Computed values

| Crystal | Space group | System | Method | Surface formation energy [J m-2] |
|---|---|---|---|---|
| MnP-type WP | Pnma | (001) surface, 6.3 Å film | SevenNet-l3i5 (machine-learned potential) | 1.6 |